the intermediate in the aqueous cleavage of the Al-O bond of Al(OH)2(H2O)-OAl(OH)2(H2O) (a cluster model of Al2O3) by Cl⁻, 3 further explicit waters, etchant at 1 mol/L, a path on which the metal first binds the new group; at this point: with the bond whole and a new group other than water on the metal / ωB97M-V/SMD//B3LYP-D4 / Al-O Wiberg bond order (bond to the leaving group): 0.41 / Al-Cl Wiberg bond order (new bond): 0.53